Simulation summary

formula, case, functional, remark, segregation energy from a substitutional site in bulk Al (negative if bound) (most stable site) [eV]
Pb at the Σ7 (321)[-111] symmetric tilt grain boundary in fcc Al, one solute atom per 1.19 nm², RPBE, the same calculation in r2SCAN missed its lab check, -1.02